Computed values

F on S's site in Ba3ThSe5S2 (Imm2) was studied in HSE06, where its transition level above valence band (+1/-1) equals 0.92 eV and its transition level below conduction band (+1/-1) equals 1.57 eV.

ordered Mg0.125Zn0.875O (P3m1) was studied in r2SCAN, where its energy above hull equals 12 meV/atom, its cohesive energy equals 3.96 eV/atom and its density equals 5.36 g/cm³.

Within r2SCAN with HSE06 band edges, a missing oxygen atom (VO) in SnHfO4 (Cmmm) (4i Wyckoff site with reduced coordinates (0, 0.31, 0)) is found to have an emission width at 300 K (hole capture at charge +1) of 0.63 eV.

Within r2SCAN, the (001) facet of BaRe2O8·H2O (P-1) (outermost layer 2 H, subsurface 2 O, from the bulk band edges) is found to have an electron affinity of 2.87 eV.

Within r2SCAN, a random alloy of SrGd0.5Y1.5O4 (Pnma) is found to have a mean sizes of spin moments in atomic spheres (Gd) of 6.84 μB.

The (010) facet of SRO (C2221) (outermost layer a half layer of Sr2O2, subsurface 2 O) was studied in r2SCAN, where its surface energy equals 1.07 J/m2.

Within r2SCAN+rVV10, the (10-17) facet of ordered Sr0.5Ca0.5Te (R-3m) (outermost layer a half layer of Ca, subsurface Te, from the bulk band edges) is found to have an ionization energy of 4.53 eV.

Within r2SCAN+rVV10, the (101) facet of GaCuTeSe (I212121) (outermost layer Te, subsurface Ga, from the bulk band edges) is found to have an ionization energy of 4.90 eV.

A substitutional carbon impurity at the phosphorus site (CP) in BaP3 (C2/m) (4i Wyckoff site with reduced coordinates (0.41, 0, 0.02)) was studied in r2SCAN+rVV10 with HSE06 band edges, where its unpaired electrons (charge +1) equals 0.00, its unpaired electrons (charge 0) equals 1 and its unpaired electrons (charge -1) equals 0.00.

The (103) surface of LaCo2B2 (I4/mmm) (ending in Co over LaB2) was studied in r2SCAN, where its surface energy equals 1.93 J/m2.

Within r2SCAN, the (100) facet of strontium tetraborate (Pmn21) (outermost layer B, subsurface 2 O and, on the other side, outermost layer SrO, subsurface B) is found to have a mean surface energy of 1.31 J/m², a filled surface states above valence top of 0.49 eV and a mean tensile surface stress averaged over directions of 0.5 N/m.

The (0001) surface of Co3GaGe2 (P6/mmm) (ending in half a plane of Ge over Co3Ga) was studied in r2SCAN, where its outer atoms move out from slab middle (Ge) equals -0.08 Å.

The (110) surface of YRu2Zn20 (Fd-3m) (ending in half a plane of RuZn over 2 Zn) was studied in r2SCAN, where its tensile surface stress averaged over directions equals 0.5 N/m.

Within r2SCAN, the (0001) surface of Ba2H3I (P-3m1) (ending in half a plane of I over Ba, from the bulk band edges) is found to have an ionization energy of 5.30 eV.

Within r2SCAN+rVV10, the (10-10) surface of In2Te (P-3m1) (ending in In over Te) is found to have a surface energy of 0.40 J/m2.

Within DD-RSH-CAM, a selenium-on-cadmium antisite defect (SeCd) in ordered CdSe0.2S0.8 (R3m) (Wyckoff site 3a, x = 0, y = 0, z = 0.8) (remark: further charges may be stable) is found to have a transition level above valence band (+2/+1) of 0.39 eV, a transition level below conduction band (+2/+1) of 1.83 eV, a transition level above valence band (+1/0) of 0.71 eV, a transition level below conduction band (+1/0) of 1.51 eV, a transition level above valence band (0/-1) of 2.01 eV and a transition level below conduction band (0/-1) of 0.21 eV.